Computed values

Formula  System  Method  Remark  Result
bare Ta(110) surface  ordered monolayer of the phosphonic acid C18H39O3P (R-PO(OH)2 → RPO3* + H2, R = octadecyl), 4.35 molecules/nm², 1 per cell  BEEF-vdW on rev-vdW-DF2 geometries  not checked against measurements  reaction energy per molecule (from the uncoated surface and the gas, negative if favourable) -4.82 eV; work function of the uncoated surface 5.01 eV
Ta replacing Si at the coincidence-lattice interface between Si-terminated CoSi2(111) and N-terminated TaN(0001) in the WC structure  most stable site, solute coverage 1 atom per 0.86 nm², 7:12 coincidence cell, 10.9° rotation, TaN strained -2.2% and -2.2%  r2SCAN  an idealized interface, with no sites tried inside the TaN; a lower structure may exist; the clean interface may be only metastable  shortest Ta-N distance from the solute 1.95 Å; shortest Ta-Co distance from the solute 2.42 Å; Bader charge of the Ta solute 2.00 e; Voronoi volume of the Ta solute 11.4 Å³
splitting of surface-bound WBr5 into adsorbed WBr4 and one bromine adatom on the silicon-terminated (112) face of tetragonal WSi2 precovered with 6.4 chlorine atoms per square nanometer  slab area 1.24 × 10⁻¹⁴ cm² per cell  rev-vdW-DF2  this method missed its lab check on clean surfaces' barriers; the surface itself rearranges; the layer rearranges into a higher form than its reference, and a lower one may exist; the layer has a lower arrangement that the search missed; may include a further rebuilding of the surface  activation barrier from the adsorbed reactant 0.19 eV
Ba/W co-substituted Pca2₁ Hf0.5Zr0.5O2 (Ba on 6.25% of cation sites, W on 6.25% of cation sites)  zero stress, one Hf14Zr14Ba2W2O64 special quasirandom structure (SQS)  LDA  -  mean static permittivity (at fixed strain) 27.3; static permittivity along the long axis a (at fixed strain) 23.3; static permittivity along b (at fixed strain) 31.1; static permittivity along the polar axis c (at fixed strain) 27.5
Y-doped polar orthorhombic Hf0.5Zr0.5O2 (Pca2₁) with Y on 12.5% of cation sites and charge-compensating vacancies on 3.12% of O sites  film orientation (001), biaxial strain +2%, one Hf14Zr14Y4O62 SQS, switching path: uniform, via Pbcm, oxygen through the cation planes  PBEsol  the same calculation in r2SCAN+rVV10 missed its lab check; real films switch at far lower fields  intrinsic coercive field from the path's steepest slope (forward) 16.9 MV/cm; intrinsic coercive field from the path's steepest slope (backward) 26.5 MV/cm
alpha-quartz germanium dioxide  substitutional Mg on the Ge site (MgGe), charge +2, spin 2, about C1 symmetry, nucleus: Mg with 5 O at 2.00 to 2.24 Å, part of the defect, 3.42 Å from the atom with the most spin  r²SCAN on HSE06 geometries  a lower, rearranged state exists; the ground state is unsure; the isotropic part lacks core polarization  isotropic ²⁵Mg hyperfine coupling a 2.20 MHz; axial ²⁵Mg hyperfine coupling b (A∥ = a + 2b) 0.04 MHz
reaction Ru(PhEt)(chd)* → Ru(cyclo[CH2CHCHCHCHCH])(PhEt)* + H* on Ru(10-15) precovered with 11.8 H per nm²  1.69 nm² cell, PhEt: ethylbenzene, chd: 1,3-cyclohexadiene  optB88-vdW//rev-vdW-DF2  the same calculation in rev-vdW-DF2 missed its lab check on clean surfaces' barriers; the barrier may be too low, as DFT didn't follow the whole path; any barrier to entering the layer is left out  energy of the transition state relative to the gas-phase reactant -3.03 eV
the reaction Nb(CH3)* → Nb* + CH3* on Si-terminated NbSi2(10-12) precovered with 9.8 Si per nm²  1.53 nm² cell  r²SCAN+rVV10//rev-vdW-DF2  this method puts whole depositions too far uphill; the surface itself rearranges  reaction energy (each species adsorbed separately) -0.92 eV
reaction HCl* → Cl* + H* on Al/Co-terminated CoAl(110) precovered with 7.7 Cl per nm²  slab area 0.91 × 10⁻¹⁴ cm² per cell  harmonic transition-state theory on optB88-vdW//rev-vdW-DF2  the same calculation in rev-vdW-DF2 missed its lab check on clean surfaces' barriers; the saddle is mainly another motion than the bond's breaking  log10 of the forward rate constant in s⁻¹ (200 °C) 9.2; log10 of the forward rate constant in s⁻¹ (300 °C) 9.7; log10 of the forward rate constant in s⁻¹ (400 °C) 10.0; log10 of the backward rate constant in s⁻¹ (300 °C, per site at unit coverages) 1.2
magnesium-doped GaAlAs2 (P-4m2) with [Mg_Al] = 1.4×10²¹ cm⁻³ (12.5% of that sublattice)  atomically ordered alloy, neutral dopants on a regular lattice, r2SCAN cell of the dopant-free crystal, SOC off  LAK on r²SCAN geometries  the same calculation in HSE06 missed its lab check  calculated change in the band gap (undoped host with as many holes in jellium) 0.018 eV; rise of the absorption edge (undoped host with as many holes in jellium) 0.340 eV; optical effective mass (undoped host with as many holes in jellium) 0.529 m_e; unscreened plasma energy (undoped host with as many holes in jellium) 1.89 eV
clean Pt(111) surface  surface Pt atom (bonded to 9 Pt, and to C and Ni of the adsorbate; 0.1 Å above the adsorbate-free surface's top heavy atom) beside the adsorbed product of the step Ni(CO)4 → Ni(CO)3* + CO*, 0.94 nm⁻² coverage  r²SCAN ΔSCF on r²SCAN+rVV10 geometries  its lab check passed, but had no case like this; the program warned about the relaxation's electronic state; the product may have lower forms  core-level Pt 4f7/2 binding energy (from the Fermi level, calibrated to one measured line) 71.23 eV; core-level Pt 4f7/2 binding-energy shift (relative to the substrate's own line) 0.17 eV; initial-state part of the Pt 4f7/2 shift (relative to the substrate's own line) -0.20 eV; final-state (screening) part of the Pt 4f7/2 shift (relative to the substrate's own line) 0.37 eV
amorphous In-Ga mixed oxide with a molar In-to-Ga ratio of 1:2  O atom (of a hydroxyl; neighbours Ga at 1.86 Å (which has 5 O), In at 2.28 Å (5 O); H at 0.973 Å; 0.97 Å from the defect) at interstitial H (charge +1; as a hydroxyl; nearest metals Ga at 2.5 Å, In at 2.9 Å, In at 2.9 Å, Ga at 3.0 Å and Ga at 3.2 Å), broadening of 1 eV, energy axis shifted so the ZnO peak matches experiment  r²SCAN with a full core hole  such values missed their lab check; a learned potential made the glass; the structure isn't a minimum in HSE06  onset of the O K-edge absorption (where the cross-section reaches 0.25 Mb) 533.77 eV; centroid of the O K-edge absorption (over 528 to 548 eV) 539.22 eV; peak energy of the O K-edge absorption (1st of 2 peaks) 536.7 eV; peak energy of the O K-edge absorption (2nd of 2 peaks) 540.1 eV
shorted metal-ferroelectric-metal structure of Pca2_1 ZrO2(001) with Mo(110) as top and bottom electrodes  8 cation planes thick, bcc Mo strained to fit the film, abrupt single-domain model, polarization counted from cubic fluorite, with 1 O removed for each outermost cation at its top interface, polarized away from the top interface  TASK on r²SCAN+rVV10 geometries  not checked against measurements  out-of-plane electric field in the film (negative if it opposes the polarization) 1.3 MV/cm
(110)-stacked superlattice of perovskite-structured BaTiO3 and BaZrO3  2 and 2 cation planes in turn, stress-free, space group Pma2  HSE06 on r²SCAN+rVV10 geometries  not checked against measurements  calculated band gap 3.87 eV
bare β-Si3N4(0001)  C atom (in CO; bonded to O, and to N and Si of the surface) of reacted Mo(CO)6 (split into C5MoO5 (on N and Si) and CO (on N and Si)), coverage 0.67 per nm²  r²SCAN on r²SCAN+rVV10 geometries  the surface is metastable, as it has a lower form; other products may be lower  Bader charge of C (ground state) 0.85 e
monoclinic zirconia  O-Cl pair (O_i–Cl_O), charge -2, spin 1/2, on the O site with 3 Zr at a mean 2.09 Å, about C1 symmetry, nucleus: Zr with 7 O at 2.05 to 2.21 Å, 3.38 Å from the atom with the most spin  DD-PBE0 on HSE06 geometries  -  net spin on the atom (in its Voronoi cell) 0.021 electrons